Calculated properties

the reaction CO* → C* + O* on Si-terminated TaSi2(10-12) precovered with 5.9 O per nm² (1.53 nm² cell) was studied in RPBE//rev-vdW-DF2 (remark: not checked against measurements; the surface itself rearranges), where its reaction energy (each species adsorbed separately) equals -1.03 eV. Within r²SCAN+rVV10 on rev-vdW-DF2 geometries, an ordered monolayer of the thiol C11H24S (R-SH → RS* + ½ H2, R = undecyl) on bare Al(111) (3.63 molecules per nm², 1 per cell) (remark: not checked against measurements) is found to have a work function of the uncoated surface of 4.17 eV. Within DD-PBE0 on HSE06 geometries, N on P's site next to Si on Ga's site in zinc-blende GaP [F-43m] (charge 0, spin 1/2, about Cs symmetry, nucleus: Ga with 4 P at 2.36 to 2.38 Å, 7.37 Å from the atom with the most spin, mean of 2 alike) (remark: probably depends on the cell's size) is found to have a net spin on the atom (in its Voronoi cell) of 0.016 electrons. Within HSE06 on r²SCAN geometries, the recoil ejection of HfS from the surface of reconstructed bare monoclinic HfO2(001) with O then replaced by S at 11.4 per nm² (HfS (bridging ligands included) kicked normal to and out of the surface, 2 Hf-O, 4 Hf-S and 2 S-Hf bonds to the surface, Hf lying 1.36 Å below the top atom, 1.06 nm² lateral cell, 0 K) (remark: not checked against measurements) is found to have a frozen-atom removal energy (to take neutral HfS far away with every atom frozen) of 15.75 eV. The etch step *Ti + *OH + HI(g) → *Ti-I + H2O(g) (HI turning OH into H2O) on hydroxylated anatase TiO2 (001) surface, 4.7 terminal OH nm⁻² (surface area of 1.28 nm² per cell) was studied in RPBE//r²SCAN+rVV10 (remark: not checked against measurements; a barrierless path may exist; a higher saddle may lie on the way; the saddle covers only a later part of the step; the saddle covers only part of the step; the saddle may be that of another motion), where its reverse barrier (from the adsorbed products) equals -0.01 eV. Within rev-vdW-DF2, the loss of one H atom from adsorbed Hf(NH)F to the Hf/N-terminated HfN(100) surface, leaving HfNF* and H* (remark: this method puts whole depositions too far uphill) is found to have a reaction energy (each species adsorbed separately) of 0.46 eV. Within DD-PBE0 on HSE06 geometries, Cl on O's site next to Zn on Al's site in α-Al2O3 [R-3c] (charge +1, spin 1/2, about C1 symmetry, nucleus: Cl with 3 Al at 2.14 to 2.25 Å and 1 Zn at 2.41 Å, part of the defect, 2.7 Å from the atom with the most spin) is found to have a net spin on the atom (in its Voronoi cell) of 0.007 electrons. Within DFT (PBEsol), chromium diffusion along the (10-12)[1-210] symmetric tilt grain boundary in hexagonal close-packed ruthenium (remark: the same calculation in r2SCAN missed its lab check; may depend on the cell's width) is found to have an activation energy in the easiest direction minus the bulk's of -1.30 eV and an activation energy in the easiest direction minus the bulk's, plus the segregation energy of -1.82 eV. An O atom (of a hydroxyl; neighbours Ga at 1.88 Å (which has 4 O), In at 2.11 Å (4 O); H at 1.005 Å; 1.0 Å from the defect) at interstitial H (charge +1; as a hydroxyl; nearest metals Ga at 2.4 Å, Ga at 2.5 Å, In at 2.6 Å, Ga at 2.7 Å and In at 3.0 Å) in amorphous InGaZnO_x (In/Ga/Zn molar ratio 1/2/1) (1 eV broadening applied, energy calibrant: measured ZnO peak) was studied in LAK with a full core hole on r²SCAN geometries (remark: such values missed their lab check; a learned potential made the glass), where its onset of the O K-edge absorption (where the cross-section reaches 0.25 Mb) equals 533.61 eV, its centroid of the O K-edge absorption (over 528 to 548 eV) equals 539.77 eV, its peak energy of the O K-edge absorption (1st of 2 peaks) equals 534.7 eV and its peak energy of the O K-edge absorption (2nd of 2 peaks) equals 539.3 eV. Within HSE06 ΔSCF on r²SCAN geometries, a Zn atom (with a share of the trapped electrons; neighbours O at 1.87, 2.04 and 2.10 Å; nearest metal In at 2.52 Å; 3.88 Å from the defect) at interstitial H (charge -1; as a hydroxyl; nearest metals Zn at 2.3 Å, Zn at 2.6 Å, In at 2.7 Å, In at 2.9 Å and In at 2.9 Å) in amorphous In-Ga-Zn oxide (In:Ga:Zn = 5:1:6) (remark: not checked against measurements; a learned potential made the glass; it may ionize in a larger cell; metals trap two of the electrons, and in HSE06 such forms are almost never as stable as charge +1; includes a lasting rearrangement of the glass; without the cell's charged background, about 0.2 eV higher per unit of positive charge) is found to have a core-level Zn 2p binding-energy shift (relative to its element's mean in the defect-free film) of -0.10 eV. Within r²SCAN ΔSCF on r²SCAN+rVV10 geometries, a C atom (in a molecule with no bond to the surface; bonded to 3 H and C; one of 3 alike) of intact adsorbed dicobalt hexacarbonyl tert-butylacetylene on (0001)-oriented β-Si3N4 with surface concentrations of 6.0 × 10¹⁴ NH2/cm² and 6.0 × 10¹⁴ NH/cm² (0.67 nm⁻² coverage) (remark: not checked against measurements) is found to have a core-level C 1s binding-energy shift (relative to C bonded to 3 H and C in gaseous CCTBA) of -0.94 eV, an initial-state part of the C 1s shift (relative to C bonded to 3 H and C in gaseous CCTBA) of -0.20 eV and a final-state (screening) part of the C 1s shift (relative to C bonded to 3 H and C in gaseous CCTBA) of -0.74 eV. Within rev-vdW-DF2, the reaction MoO2(acac)2* → MoO(acac)2* + O* on Mo(110) precovered with 11.4 Si per nm² (1.75 nm² cell, acac: acetylacetonate) (remark: this method missed its lab check on clean surfaces' barriers; the surface itself rearranges; only an estimate, as no saddle converged) is found to have an activation barrier from the adsorbed reactant of 1.29 eV and an energy of the transition state relative to the gas-phase reactant of -1.85 eV.